According to DFT-HSE06, substitutional gallium on the magnesium site next to substitutional gallium on the magnesium site in MgO (magnesium oxide) (Fm-3m, No. 225) (charge -1, spin 1/2, about C2h symmetry, nucleus: O with 5 Mg at 2.07 to 2.14 Å and 1 Ga at 2.16 Å, 2.16 Å from the atom with the most spin, mean of 2 alike) (remark: this charge is never the stable one) has a PAW-sphere p spin population of the atom of 0.028 electrons.
At the DD-RSH-CAM level, substitutional manganese on the gallium site in GaAl3P4 (P-43m, No. 215) (an ordered alloy) (remark: a charge may not be stable; this method missed its lab check on levels) shows a no-phonon line energy for electron trapping by the defect in charge state 0 of 2.04 eV, a lattice relaxation energy for electron capture by the 0 charge state of 0.20 eV, an average phonon energy ⟨ħω⟩ for electron trapping at a defect of charge 0 of 39 meV, a lower limit on the Huang–Rhys factor for electron capture by a center of charge 0 of 5.2, a classical ΔEb for nonradiative electron capture at charge 0 of 4.21 eV and an emission peak energy for radiative electron capture in charge state 0 of 1.84 eV.
At the r²SCAN+rVV10 level, the etch step (*Ge)(*GeH)GeF2 + F2(g) → (*GeH)GeF3 + *GeF (F2 breaking the Ge-Ge back bond; once the site has reacted with 1 HF) on Ge(110), with one H on each top Ge atom (1.36 nm² cell) shows an outward dipole difference per cell, μ_final − μ_initial, between the surfaces after and before the step, with any gaseous product desorbed of -0.49 e Å.
According to LAK on r²SCAN geometries, a Zn atom (bonded to 5 O; 3.77 Å from the defect) at an O vacancy (charge +2; the missing O was bonded to 2 In, 1 Ga and 1 Zn; nearest metals Zn at 2.2 Å, In at 2.3 Å, In at 2.3 Å, Ga at 2.9 Å and Ga at 3.2 Å) in amorphous In-Ga-Zn oxide (In:Ga:Zn = 1:3:2) (remark: such values missed their lab check; a learned potential made the glass) has a QCC C_Q for Zn-67 of 25.8 MHz.